Calculated properties

With DFT (r2SCAN), we obtain for NiRu$_{7}$Si$_{12}$ (space group C222) a volume of 14 Å³ per atom.
Calculations on KPbP (space group P6$_{3}$mc) with BLYP yield a calculated widest gap near the Fermi level of 0.570 eV and a calculated gap between filled and empty levels of 0.570 eV.
Calculations on the (100) face of InAlN$_{2}$ (space group Pna2$_{1}$) (8.6 Å thick layer) with TPSS yield an ionization energy of 5.2 eV.
Calculations on a vanadium atom occupying a tantalum lattice site (site 1 of 2) in Ta$_{2}$WMoS$_{8}$ (space group P3m1) (1/6 substitution) with HISS (remark: doubtful: the run may have ended in a false, metastable or unconverged electronic or spin state) yield a net spin moment of the cell of 5.868 μB.
With DFT (LDA), we obtain for the Sn$_\text{Ga}$ defect in Ga$_{2}$AlAs$_{3}$ (space group I$\bar{4}$m2) (1-in-10 doping, with -1.2% equibiaxial strain parallel to (001)) (remark: doubtful: it includes the strain energy of another functional's geometry) a substitution energy of 1.5 eV.
With DFT (r2SCAN), we obtain for the Cl$_\text{Br}^{0}$ defect in Cs$_{2}$BrClF$_{2}$ (space group I4mm) (30-atom supercell) a mean outward shift of the defect site's first shell of neighbours of 0.105 Å and a largest shift of a host atom of 0.256 Å.
With HISS, we obtain for Cu7GaAl4 (space group P-1) a density of states within about 0.4 eV of the Fermi level of 0.171 states/eV per atom.
With HSE12, we obtain for a sheet of Sn3Ge2Se10 (space group C2/m) (2 layers) a calculated band gap of 1.1 eV.
Calculations on the (100) face of Au$_{3}$Ag$_{4}$In$_{2}$ (space group C2/m) (8.8 Å thick layer) with DFT-PBEsol yield a surface energy of 1.0 J/m².
With r²SCAN+rVV10, we obtain for the (100) face of YNi$_{2}$Al$_{2}$ (space group I4/mmm) (7.9 Å thick layer) a work function of 4.1 eV.
With r²SCAN+rVV10, we obtain for a neutral N interstitial in Ag2Al5 (space group I4/mmm) (35-atom cell, Ag-rich) (remark: doubtful: it includes the strain energy of another functional's geometry) a formation energy of -1.2 eV.
With HSE12s, we obtain for the (100) face of Zr$_{6}$PtPd (space group I4/mmm) (7.0 Å thick layer) a work function of 3.8 eV.
With DFT (r2SCAN), we obtain for MnFe$_{2}$Ni$_{3}$ (space group P4/mmm) a density of states within about 0.4 eV of the Fermi level of 0.605 states/eV per atom, a spin polarisation near the Fermi level of -32.48 % and a largest spin moment on one atom of 3.427 μB.
With DFT-PBEsol, we obtain for Fe$_{3}$Ga$_{2}$ (space group R$\bar{3}$m) a magnetic moment of 1.1 μB per atom.
Calculations on As substituting for Ge (site 1 of 5) in Sn4Si4C3Ge5 (space group P1) (1 in 10) with DFT-PBEsol yield a density of states within about 0.4 eV of the Fermi level of 0.165 states/eV per atom.
Calculations on the Sr$_\text{i}^{0}$ defect in SrRu$_{2}$GeAs (space group I4mm) (25-atom supercell) with hybrid DFT (HSE06) yield a density of states within about 0.4 eV of the Fermi level of 0.295 states/eV per atom.
Calculations on the W$_\text{Bi}$ defect (site 1 of 2) in InBi$_{4}$Te$_{7}$ (space group P$\bar{3}$m1) (W doping level: 8.33%) with rVV10 yield a density of states within about 0.4 eV of the Fermi level of 0.214 states/eV per atom.
Experiment gives undoped AgCd2GaS4 (orthorhombic, Pmn21) an optical gap of 2.15 eV (300 K). With HISS, we obtain for the Bi$_\text{S}$ defect (site 3 of 3) in AgCd$_{2}$GaS$_{4}$ (space group Pmn2$_{1}$) (1/16 substitution) a calculated widest gap near the Fermi level of 1.237 eV, a calculated gap between filled and empty levels of 1.237 eV and a net spin moment of the cell of 1 μB.
Calculations on a thin (100)-oriented layer of ScRhPtIn (roughly 11 Å in thickness, outermost In sites occupied by Cd) with hybrid DFT (HSE06) yield a density of states within about 0.2 eV of the Fermi level of 0.379 states/eV per atom.
Calculations on the (010) face of Mg$_{3}$PdAu (space group Cmcm) (7.9 Å thick layer) with DFT-PBEsol yield a calculated band gap of 0.0 eV.
With hybrid DFT (HSE06), we obtain for Al2PAs (space group P-6m2) a calculated band gap of 0.0 eV.
With TM, we obtain for ZrVSe4 (space group P2/m) a magnetic moment of 0.2 μB per atom.
Calculations on the (010) face of Pd$_{6}$Ag$_{5}$Bi (space group Cmmm) (12.5 Å thick layer) with r²SCAN+rVV10 yield a work function of 4.7 eV.
Calculations on Ga$_{2}$BN$_{2}$As (space group Imm2) with hybrid DFT (HSE06) yield a bulk modulus of 169 GPa.